First-principles data

* SiH₃-F + H₃O⁺(aq) (acid hydrolysis, Si–F cleavage), associative pathway, 3 additional explicit waters, etchant concentration 1 mol/L: LC-ωPBE-D3(BJ)/SMD//B3LYP-D4 (remark: this method missed its lab check; the change with temperature is unreliable; probably too high, as the hydronium must stay beside the bond) lg(k/s⁻¹) per bond from Eyring theory at 80 °C and c(etchant) = 1 mol/L 1.3, lg(k/s⁻¹) per bond from Eyring theory at 160 °C and c(etchant) = 1 mol/L 2.1
* low-density amorphous InGaZnO₄ (5.53 g/cm³), Zn atom (bonded to 4 O at 1.91 to 2.11 Å), quenched sample no. 3, free of defects: r2SCAN with semicore states (remark: such values missed their lab check; a learned potential made the glass; the sign means little, as η is near 1) C_Q(⁶⁷Zn) 22.7 MHz
* ZrO₂:Zn (3.12 cat%) in the monoclinic P21/c phase with compensating V_O on 1.56% of sites, unstressed, disorder represented by a single Zr₃₁ZnO₆₃ quasirandom cell: HSE06 tr(ε^S)/3 (static, relative) 19.2, lowest principal static dielectric constant at constant strain 16.4, intermediate principal value of the clamped static dielectric tensor 19.9, maximum principal value of the clamped static dielectric tensor (constant strain) 21.2
* adsorbed Mo(NH₂)(HF)F₃ on β-phase Mo₂N(001) with a mixed Mo–N termination: RPBE//rev-vdW-DF2 (remark: the same calculation in rev-vdW-DF2 missed its lab check) formation energy (reference phases: Mo(s), HF(g), NH₃(g), H₂(g)) -3.66 eV
* gas-phase formation of WHF₅ and BH₂F from WF₆ and BH₃ via ligand exchange: CCSD(T)//ωB97X-D3(BJ) (remark: not checked against measurements; its basis overbinds saddles with such heavy atoms, so the barrier is probably too low) enthalpy of the singlet transition state for step 1 of 2 relative to the separated reactants at 298 K 30.9 kJ mol⁻¹
* reaction Al(CH3CH(CH2)CH3)2(Cp)* → Al(CH3CH(CH2)CH3)2* + (Cp)* on Al-terminated Al3Ti(110): harmonic transition-state theory on optB88-vdW//rev-vdW-DF2 (remark: the same calculation in rev-vdW-DF2 missed its lab check on barriers) log10(k_f/s⁻¹) at 200 °C 10.7, log10(k_f/s⁻¹) at 300 °C 11.0, log10(k_f/s⁻¹) at 400 °C 11.2, log10 of the site-normalized backward rate constant in s⁻¹ at unit coverages, 300 °C 4.3, log10 of the fraction of gas-phase collisions with the surface that lead to reaction at 300 °C -0.1
* diamond cubic Si (Fd-3m), S on Si's site next to S on Si's site, charge 0, atom: S with 3 Si at 2.30 to 2.31 Å, part of the defect: PBEsol ΔSCF on r2SCAN geometries (remark: such values missed their lab check, which had only other elements; one k-point can split like atoms by about 0.3 eV; less sure, as charge may have moved towards the hole) S 2p XPS chemical shift vs. S on the Si site (q = 0) -0.43 eV
* bare Ru(0001), reaction HfCp(NMe2)3 → C11H22HfN3* + H* (by C-H scission; HfCp(NMe2)3 = (cyclopentadienyl)tris(dimethylamido)hafnium) at a full inhibitor layer of butylphosphonic acid (bound by BuPO3H2 → PC4H10O3* + ½ H2; 5.7 per nm²), 1.57 nm² cell, gas at 10 Pa: transition-state theory on r2SCAN+rVV10 (remark: not checked against measurements; a surface atom is drawn up, over an unknown barrier; from a constrained structure, not a true saddle; the reference layer relaxed to a lower form; with estimated vibrations) log10 of the first-order pre-exponential factor for reaction of the adsorbed species in s⁻¹ at 250 °C 8.4, log k (base 10, k in s⁻¹) for the surface reaction from the adsorbed state at 250 °C -73.4
* NH on trimethylsilylated α-cristobalite SiO₂(101) (2.4 OSiMe3 and 2.4 OH per nm²), coverage 0.61 per nm², reacted: CH4N (with CH3 from the surface, on Si): ωB97M-V//r2SCAN+rVV10 (remark: not checked against measurements; one of several forms of this termination; other products may be lower) energy change on reactive adsorption of the gas-phase molecule (negative if exothermic) -4.49 eV
* amorphous indium gallium zinc oxide with an atomic ratio of In:Ga:Zn = 1:2:1, Ga atom (bonded to 4 O; 3.68 Å from the defect) at an O vacancy holding one H (charge +1; as H on metal; the missing O was bonded to 3 In and 1 Ga; nearest metals In at 1.9 Å, In at 2.5 Å, In at 2.6 Å, Ga at 2.7 Å and Zn at 3.0 Å): HSE06 on r2SCAN geometries (remark: such values missed their lab check; a learned potential made the glass; includes a lasting rearrangement of the glass) ⁷¹Ga quadrupole coupling constant (C_Q) 18.3 MHz
* I transfer from Al(Me-amd)I* to the Al/Ir-terminated IrAl(110) surface to give Al(Me-amd)* and I*, Me-amd: N,N'-dimethylacetamidinate: RPBE//rev-vdW-DF2 (remark: this method puts whole depositions too far uphill) surface reaction energy ΔE, each adsorbate in its own cell -0.37 eV
* reaction PHBr(g) + e⁻ → PH⁺(g) + Br⁻(g) + e⁻: r2SCAN-D4//ωB97X-D3(BJ) (remark: not checked against measurements) thermochemical threshold E_th(0 K) 9.89 eV
* gaseous AlF3(thf), name: trifluoro(tetrahydrofuran)aluminium: ωB97X-D3(BJ) Al–F distance (center to ligand) 1.661 Å, d(Al–O) 1.883 Å, smallest angle subtended at aluminum by two bonded fluorine atoms 115 deg, max. bond angle F-Al-F 119 deg, smallest fluorine–aluminum–oxygen angle 100 deg, widest F–Al–O angle 102 deg
* TaN (P-6m2): r2SCAN ⟨q_Bader⟩ (Ta) 1.66 e, ⟨q_Bader⟩ (N) -1.66 e
* amorphous In-Ga-Zn oxide (In:Ga:Zn = 5:1:6), O atom (of a hydroxyl; neighbours Zn at 2.01 Å (which has 4 O), In at 2.17 Å (5 O), Zn at 2.32 Å (5 O); H at 0.990 Å; 0.99 Å from the defect) at interstitial H (charge +1; as a hydroxyl; nearest metals Zn at 2.4 Å, Zn at 2.4 Å, In at 2.5 Å, Zn at 2.8 Å and In at 2.9 Å), 1 eV broadening, energy scale calibrated to ZnO's measured peak: r2SCAN with half a core hole (remark: such values missed their lab check; a learned potential made the glass) O K-edge onset energy (σ = 0.25 Mb) 533.12 eV, center of gravity of the O K-edge absorption from 528 to 548 eV 539.96 eV, O K-edge NEXAFS peak position (1st of 2) 537.7 eV, O K-edge XAS peak position (peak 2 of 2) 540.7 eV
* *TiI₂ + *H → *TiI + *HI on the mixed N/Ti-terminated TiN(100) surface: RPBE//rev-vdW-DF2 (remark: this method puts whole depositions too far uphill) surface reaction energy ΔE, each adsorbate in its own cell 2.28 eV
* SiI₂N(C(CH₃)(NCH₃))(CH₃)* → Me-amd* + SiI₂* on the Co/Si-terminated CoSi(100) surface, Me-amd: N,N'-dimethylacetamidinate: rev-vdW-DF2 (remark: not checked against measurements) surface reaction energy ΔE, each adsorbate in its own cell -0.86 eV
* clean Cu(111), intact adsorbed SiH3Cl, adsorbed at a surface density of 1.14 × 10¹⁴ per cm²: r2SCAN on r2SCAN+rVV10 geometries (remark: at best metastable, as a reacted form is lower) WF after adsorption 4.70 eV
* O-O dimer formed by self-trapped holes (peroxide, defect charge +2) in an amorphous oxide with cation ratio In:Ga:Zn = 1:3:6, charge +2, as a peroxide ion, with O bonded to Zn at 1.91 Å, Zn at 2.05 Å, and O bonded to Zn at 2.04 Å, Zn at 2.06 Å, Zn at 2.10 Å: r2SCAN (remark: a learned potential made the glass) bond length d(O-O) 1.495 Å, highest harmonic frequency from a partial Hessian of the defect atoms only 841 cm^-1, mean Bader charge on those oxygen atoms -0.71 e
* a-Al₂O₃ with an OH site density of 7.2 sites/nm², reaction O-H* + Hf(NMe2)4 → O-Hf(NMe2)3* + HNMe2 (Hf(NMe2)4 = tetrakis(dimethylamido)hafnium) at a full inhibitor layer of (dimethylamino)trimethylsilane (bound by SiMe3(NMe2) + H* → SiC3H9* + C2H7N; 2.7 per nm²), less one molecule per cell,, 1.11 nm² periodic slab, gas held at 10 Pa: transition-state theory on ωB97M-V//r2SCAN+rVV10 (remark: not checked against measurements; one patch of a glass that a learned potential made; the slab has a lower form; with estimated vibrations) lg(r_net / s⁻¹) per site, competing pathways excluded, T = 150 °C 3.7, lg(r_net / s⁻¹) per site, competing pathways excluded, T = 250 °C 1.9, lg(r_net / s⁻¹) per site, competing pathways excluded, T = 350 °C 0.6
* first intermediate in the aqueous cleavage of the Si-N bond of SiF2-NH in the ring SiF2NH(SiH2NH)2 (a cluster model of silicon nitride) by HF2⁻, 3 further explicit waters, etchant at 1 mol/L, associative path; at this point: adduct: B3LYP-D4/C-PCM distance between the central Si and the leaving N 1.757 Å
* amorphous In-Ga-Zn oxide (In:Ga:Zn = 3:1:2), O atom (bonded to 3 In and 1 Zn at 1.94 to 2.24 Å), defect-free, quenched sample 6: HSE06 on r2SCAN geometries (remark: such values missed their lab check; a learned potential made the glass) nuclear quadrupole coupling constant C_Q of ¹⁷O 1.99 MHz
* polar Pca2₁ HfO₂ containing Pb on 9.38% of cation sites together with compensating O-site vacancies on 4.69% of O sites, no applied stress, Hf₂₉Pb₃O₆₁ quasirandom supercell (one configuration), homogeneous reversal via polar-spacer layer interchange: r2SCAN+rVV10 transition-state volume per cation 33.96 Å^3, computed band gap (at the transition state) 3.4 eV
* SiCl₄ adsorbed on C49 TiSi₂(021) with Si termination (a < c < b setting): rev-vdW-DF2 r(Cl–Si) within the adsorbate 2.04 Å
* clean Pt(111), reaction [C2H4O]H* + HfCl4 → [C2H4O]HfCl3* + HCl at a full inhibitor layer of ethanol (bound by EtOH → C2H5O* + ½ H2; 4.2 per nm²), supercell area of 1.67 nm²: optB88-vdW//r2SCAN+rVV10 (remark: not checked against measurements; from a constrained structure, not a true saddle; the reference layer relaxed to a lower form) apparent barrier (transition state vs. separated reactants) -0.28 eV, transition-state energy relative to the adsorbed state 1.15 eV
* amorphous indium gallium zinc oxide with an atomic ratio of In:Ga:Zn = 2:2:1, O atom (bonded to 1 In and 2 Ga at 1.87 to 2.33 Å), quenched sample no. 3, free of defects: r2SCAN (remark: such values missed their lab check; a learned potential made the glass) nuclear quadrupole coupling constant C_Q of ¹⁷O 3.78 MHz, quadrupolar asymmetry 0.52
* non-crystalline Ga-Zn oxide of metal composition Ga:Zn = 1:1, O atom (bonded to 3 Ga; 3.67 Å from the defect) at an O vacancy holding two H (charge 0; as two H on metals; the missing O was bonded to 2 Ga and 1 Zn; nearest metals Ga at 1.8 Å, Zn at 1.9 Å, Ga at 2.2 Å, Zn at 3.2 Å and Ga at 3.2 Å): r2SCAN (remark: such values missed their lab check; a learned potential made the glass) nuclear quadrupole coupling constant C_Q of ¹⁷O 6.15 MHz, quadrupolar asymmetry 0.26
* uncovered Mo(110) compared with a SiOCH surrogate, methylated amorphous SiO₂ carrying 2.8 Si-bound CH₃ and 1.4 OH per nm², initial uptake of Mo(C6H6)2 with no inhibitor, 10 Pa precursor partial pressure: transition-state theory on optB88-vdW//r2SCAN+rVV10 (no better than guessing on published processes) (remark: r2SCAN+rVV10 missed its lab check on sticking probabilities; first steps on ideal surfaces, not a film's selectivity; one patch of a glass that a learned potential made; the slab may have a lower form; this approach missed its lab check on selectivity; uptake on Mo(110) may be too high; uptake on SiOCH may be too low) log10 of the uptake rate ratio of Mo(110) to SiOCH at 150 °C 10.6
* gaseous SiCl2(NiPr2)⁻, singlet, anion of: dichloro(diisopropylamido)silicon: ωB97X-D3(BJ) Si–Cl distance (center to ligand) 2.238 Å, d(Si–N) 1.766 Å, θ(Cl–Si–Cl) 94 deg, Cl-Si-N bond angle 98 deg
* clean Mo(110), reaction [C4H7O]* + Mo(CO)6 → [C4H7O]Mo(CO)5* + CO at a full inhibitor layer of butanal (bound by butanal → C4H7O* + ½ H2; 5.9 per nm²), less one molecule per cell,, 1.54 nm² periodic slab, gas held at 10 Pa: transition-state theory on optB88-vdW//r2SCAN+rVV10 (remark: not checked against measurements; a higher saddle may lie on the way; an unconfirmed saddle; with estimated vibrations) log k (base 10, k in s⁻¹) for the surface reaction from the adsorbed state at 250 °C -14.1
* Pt₃Tl₂ (#194), at the r2SCAN equilibrium geometry: r2SCAN + spin-orbit coupling + Boltzmann transport with a constant mean free path (remark: the same calculation in r2SCAN missed its lab check; the mean Hall coefficient's sign depends on the scattering that is assumed) apparent carrier concentration from the magnitude of the mean Hall coefficient at 295 K 0.808 ×10²² cm⁻³, Hall mobility per nm of mean free path at 295 K 0.750 cm²/(V s)
* solid Cu(C7H11N2)(C6H12) (C7H11N2 has SMILES CC([NH-])=CC1=NCCC1, C6H12 has SMILES C=CC(C)(C)C), molecular crystal, space group P212121, 4 formula units per primitive cell: PBE0-D4//rev-vdW-DF2 (remark: the same calculation in rev-vdW-DF2 missed its lab check on differences between like compounds) static-lattice sublimation energy 101.8 kJ mol⁻¹, subl. enthalpy (298 K, ΔE_static − 2RT approximation) 96.8 kJ mol⁻¹, change in D4 dispersion energy on sublimation (static, gas minus crystal) 112.2 kJ mol⁻¹